Calculations on a defect pair of Na incorporated on the Zn sublattice and Ag incorporated on the Zn sublattice in zinc oxide (charge 0, spin 1, about Cs symmetry, nucleus: Zn with 4 O at 1.95 to 2.01 Å, 3.25 Å from the atom with the most spin, mean of 2 alike) with DFT-HSE06 (remark: the isotropic part lacks core polarization) yield an isotropic part of the zinc-67 hyperfine coupling of -5.84 MHz and a Zn-67 anisotropic HFCC A<sub>dip</sub> (A∥ = A<sub>iso</sub> + 2A_dip) of -0.67 MHz.